Computed values

SeS₂ (space group C2) (+1.5% axial strain in the [010] direction) was studied in r²SCAN+D3(BJ), where its volume per atom equals 25.7 Å³ per atom. Within SevenNet-l3i5 (machine-learned potential), Ir₅Rh₃ (space group P4/mmm) is found to have a volume per atom of 14.5 Å³ per atom.